clausthalite (lead monoselenide), Ta_{Pb} by HSE (remark: a further charge may be stable; this method missed its lab check) -> highest stable charge state 3 e, minimum stable charge state 0.00 e
MgZnO2 (Pmc21), Au on Mg's site, an ordered alloy by HSE -> highest stable charge state 2 e, minimum stable charge state -1 e
MgZn3Se4 (P-43m), Re on Mg's site, an ordered alloy by HSE (remark: a charge may not be stable) -> highest stable charge state 3 e
stibnite diantimony trisulfide, C_{S}, Wyckoff position 4c, coordinated by 3 Sb at an average distance of 2.72 Å by r2SCAN+rVV10 with HSE06 band edges (remark: a further charge may be stable) -> highest stable charge state 6 e, minimum stable charge state -2 e